DFT results

- tetragonal WFeRhPt [I-4m2, #119]: r²SCAN Vzz at the Pt nucleus -2.13 ×10²¹ V/m², platinum electric field gradient (EFG) asymmetry parameter 0.00
- Rb2IrCl4F2 [C2/m]: r2SCAN+rVV10 Vzz at the Ir nucleus -40.5 ×10²¹ V/m², iridium electric field gradient (EFG) asymmetry parameter 0.15
- tetragonal FePt4Cu3 [P4/mmm, #123]: r²SCAN Vzz at the Pt nucleus 8.34 ×10²¹ V/m², platinum electric field gradient (EFG) asymmetry parameter 0.35
- tetragonal KAuIn3 [I4mm, #107]: r²SCAN Vzz at the Au nucleus -5.69 ×10²¹ V/m², gold electric field gradient (EFG) asymmetry parameter 0.00
- tetragonal BaCuAuGe2 [I-4m2, #119]: r²SCAN Vzz at the Au nucleus 1.35 ×10²¹ V/m², gold electric field gradient (EFG) asymmetry parameter 0.00, magnitude of CQ(Au) 17.9 MHz, highest Au NQR frequency 8.95 MHz
- hexagonal CaPdPt3B [P6/mmm, #191]: r²SCAN Vzz at the B nucleus -0.47 ×10²¹ V/m², magnitude of CQ(B) 0.463 MHz
- trigonal KCdAu3(CN)6 [P312, #149]: r²SCAN Vzz at the Au nucleus -86.3 ×10²¹ V/m², gold electric field gradient (EFG) asymmetry parameter 0.06, magnitude of CQ(Au) 1141 MHz, highest Au NQR frequency 571 MHz, Vzz at the C nucleus -6.09 ×10²¹ V/m²
- tetragonal Li2Sc2IrPdSn2 [P-4m2, #115]: r²SCAN Vzz at the Ir nucleus 2.06 ×10²¹ V/m², iridium electric field gradient (EFG) asymmetry parameter 0.00
- C4H6HgN8S2 [P21/c]: r2SCAN+rVV10 Vzz at the Hg nucleus -52.4 ×10²¹ V/m², mercury electric field gradient (EFG) asymmetry parameter 0.44, magnitude of CQ(Hg) 490 MHz, highest Hg NQR frequency 253 MHz
- orthorhombic Cs3AuCl2 [Immm, #71]: r2SCAN+rVV10 Vzz at the Au nucleus 0.84 ×10²¹ V/m², gold electric field gradient (EFG) asymmetry parameter 0.50, magnitude of CQ(Au) 11.1 MHz, highest Au NQR frequency 5.77 MHz
- tetragonal BaAu2Zn2 [I4/mmm, #139]: r²SCAN Vzz at the Au nucleus -9.98 ×10²¹ V/m², gold electric field gradient (EFG) asymmetry parameter 0.00
- triclinic Y6IrI10 [P-1, #2]: r2SCAN+rVV10 Vzz at the Ir nucleus 49.0 ×10²¹ V/m², iridium electric field gradient (EFG) asymmetry parameter 0.05, magnitude of CQ(Ir) 966 MHz, highest Ir NQR frequency 483 MHz